Calculated properties

a TaRh(100) slab [Pmma] (13.6 Å film) was studied in r2SCAN, where its surface energy σ equals 2.34 J/m^2.
Within SevenNet-l3i5 (machine-learned potential), an Y atom occupying a Sn lattice site in alpha-tin monoxide (1 in 16) (remark: doubtful: it includes the strain energy of another functional's geometry) is found to have a substitution energy E_sub of -3.22 eV.
ScRu2Ga2 [P4/mbm] was studied in r2SCAN, where its atomic volume equals 15.1 Å3/atom.
Within HSE12, In2AlAsSb2 [P1] is found to have an energy at which optical absorption first reaches 10 per micrometre of 2.123 eV, a reflectance at 589 nm of 36.10 %, an extinction coefficient at 589 nm of 0.454, a refractive index n (λ = 193 nm) of 1.149 and an extinction coefficient at 193 nm of 2.591.